Simulation summary

YMoN2 in Pnma was studied in r²SCAN, where its ΔE_f equals -1.31 eV atom⁻¹.
Within a thermal average over PBEsol's bands (fitted to HSE06's), BeP2 in C2/c (carriers: electrons) is found to have an electron conductivity mass m*_c from the HSE06 band structure of 0.450 m_0.
Within r²SCAN, the (0001) surface of BaMgZn4 in P6/mmm is found to have a workfunction of 1.93 eV.
GeAs in P-3m1 was studied in r2SCAN+D4, where its bulk modulus equals 32 GPa.
Within r2SCAN+rVV10, the (100) GeSiS3 surface in P21/c is found to have an ionization energy of 6.07 eV.
CdGa4ON4 in Cmc21 was studied in r²SCAN, where its V/N equals 12.2 Å³/atom.
The (31-2) surface of Sm4TaN5 in C2/m was studied in r²SCAN, where its workfunction equals 1.78 eV.
Li3BO in R-3m was studied in r²SCAN, where its ΔE_f equals -1.17 eV atom⁻¹.
ordered Mg0.4Cd0.6Se in I-4m2 was studied in HSE, where its calculated direct band gap equals 2.25 eV.
Within r²SCAN, BaSi7P10 in P1 is found to have an energy separation to the next conduction band at the CBM of 0.33 eV, a minimum VB1–VB2 splitting over states near the VBM of 0.34 eV, a hole effective mass in the lightest direction of 0.75 m_0, a maximum eigenvalue of the hole effective-mass tensor of 5.55 m_0, an abs(E_v↑ − E_v↓) of 0.00 eV and a vertical energy spacing from the valence band edge to the next band below of 0.61 eV.
Within HSE, NaAg2TaSeS3 in Pmn21 is found to have a calculated bandgap energy of 2.39 eV.
CsGaP2 in P21/c was studied in r²SCAN, where its ρ equals 3.95 g/cc, its formation energy with respect to competing phases equals 15 meV atom⁻¹ and its cohesive energy E_c equals 3.14 eV atom⁻¹.
IrSi2 in Cmce was studied in rev-vdW-DF2, where its ΔE_f equals -0.37 eV atom⁻¹.
Within r²SCAN, the (109) Sr6CaBi2F10 surface in I4/mmm is found to have a surface energy per unit area of 0.49 J m-2.
Within r2SCAN+U with independent particles and r2SCAN+U's gap, CuScO3 in R3c is found to have a polarization-dependent absorption edge shift of 0.00 eV, an independent-particle electronic dielectric constant of 10.41, an abs. coeff. (589 nm) of 38.31 per μm and a theoretical maximum solar cell efficiency for a film 30 nm thick of 24.2 %.
the (10-12) AlB2-type MgB2 surface was studied in r²SCAN, where its workfunction equals 3.52 eV.
BeTa2SiO8 in I-4m2 (temperature: 300) was studied in r²SCAN, where its lattice thermal conductivity along [001] at room temperature obtained by solving the BTE with r2SCAN force constants equals 12.79 W/m-K.
CsInSb4 in C2/c was studied in r2SCAN+rVV10, where its ρ equals 5.05 g/cc and its cohesive energy E_c equals 2.72 eV atom⁻¹.
Within r2SCAN+rVV10, Li2Pb2Te3 in R-3m is found to have a ρ of 6.52 g/cc and a cohesive energy E_c of 3.19 eV atom⁻¹.
PtBe2 in Fddd was studied in r²SCAN, where its ΔE_f equals -0.66 eV atom⁻¹.
Within r²SCAN, LiMo3N4 in Pbcm is found to have a maximum local magnetic moment of 0.52 μB, a saturation magnetisation μ_0M_s of 0.00 T, an absolute DOS spin polarization at E_F of 0.00 % and an energy advantage of parallel spin alignment over the best alternative arrangement of -35 meV per magnetic atom.
Within r²SCAN, Y2TaReB8 in Pmc21 is found to have a V/N of 10.7 Å³/atom.
Within r²SCAN, TlF3 in R-3c is found to have an energy separation to the next conduction band at the CBM of 4.62 eV, a minimum VB1–VB2 splitting over states near the VBM of 0.00 eV, a hole effective mass in the lightest direction of 1.39 m_0, a maximum eigenvalue of the hole effective-mass tensor of 2.30 m_0, an abs(E_v↑ − E_v↓) of 0.00 eV and a vertical energy spacing from the valence band edge to the next band below of 0.36 eV.
LuPt2CdBi2 in I-42d was studied in r2SCAN+rVV10, with independent particles, where its optical constant k of the film at 248 nm equals 2.02 and its index of refraction of the film at 248 nm equals 2.15.